With EV93, we obtain for GaAl4As4Sb [C2, #5] a CBM effective mass of 0.18 mₑ.